## carbon substituting for silicon with added fluorine close to the interface of SiO2 with the (0001) and (000-1) faces of 4H-SiC, 5.8 Å into the 4H-SiC from interface 1, the Si face, (0001), of 4H-SiC against SiO2
HSE06 hybrid DFT results
remark: one site in one model; not checked against measurements
binding energy (positive if bound) relative to a free F atom (charge +1 before and after): 1.44 eV
binding energy (positive if bound) relative to a free F atom (charge 0 before and after): -0.66 eV
binding energy (positive if bound) relative to a free F atom (Fermi level at mid-gap of 4H-SiC): -0.32 eV
binding energy (positive if bound) relative to a free F atom (Fermi level at the CBM of 4H-SiC): 0.88 eV

## an N vacancy with added F near the interface of Al2O3 on GaN(0001), 0.9 Å into the GaN from interface 2, the N face, (000-1), of GaN against Al2O3
HSE06 hybrid DFT results
remark: one site in one model; a lower state of another sort isn't counted; not checked against measurements
binding energy (positive if bound) relative to a free F atom (Fermi level at the VBM of GaN): 5.40 eV

## an O vacancy with added F near the interface of amorphous Al2O3 on β-Ga2O3(-201), 3.1 Å into the amorphous Al2O3 from interface 1
HISS results
remark: one site in one model; a lower structure may be missing; not checked against measurements
binding energy (positive if bound) relative to a free F atom (Fermi level at the VBM of β-Ga2O3): 1.51 eV
binding energy (positive if bound) relative to a free F atom (Fermi level at mid-gap of β-Ga2O3): 4.19 eV
binding energy (positive if bound) relative to a free F atom (Fermi level at the CBM of β-Ga2O3): 6.86 eV

## O vacancy near the Si4O5N2-on-Si(001) interface after F addition to the defect, 1.5 Å into the amorphous Si4O5N2 from interface 1
r2SCAN meta-GGA results
remark: one site in one model; not checked against measurements
binding energy (positive if bound) relative to a free F atom (Fermi level at the VBM of Si): 4.81 eV
binding energy (positive if bound) relative to a free F atom (Fermi level at mid-gap of Si): 4.43 eV